First-principles data

1. triclinic Na2AlGaSSe3 (P1, no. 1): TM (remark: doubtful: it includes the strain energy of another functional's geometry) formation energy from the elements -0.99 eV atom⁻¹
2. monoclinic ZrTiO4 (C2/m, no. 12): GGA-PBEsol formation energy from the elements -3.27 eV atom⁻¹; vs measured: ZrTiO4 (Pbcn): formation enthalpy = -2024.1 kJ/mol (298 K)
3. orthorhombic In6AlGaSb8 (Amm2, no. 38): WC (remark: doubtful: it includes the strain energy of another functional's geometry) formation energy from the elements -0.08 eV atom⁻¹
4. monoclinic SnSTe (Pm, no. 6), Pm atomic arrangement with 43% mixed pairs: rev-vdW-DF2 formation energy from the elements -0.26 eV atom⁻¹
5. LaTiP2 (R-3m): LDA (remark: doubtful: it includes the strain energy of another functional's geometry) formation energy from the elements -1.31 eV atom⁻¹
6. orthorhombic CSe2 (Pnma, no. 62): BEEF-vdW formation energy from the elements 0.55 eV atom⁻¹
7. monoclinic C12Cl8N4S2 (C2/m, no. 12): r²SCAN+rVV10 formation energy from the elements 0.23 eV atom⁻¹
8. orthorhombic Sc2IrCrO8 (Cmmm, no. 65): MS-B86bl (remark: doubtful: it includes the strain energy of another functional's geometry) formation energy from the elements -1.95 eV atom⁻¹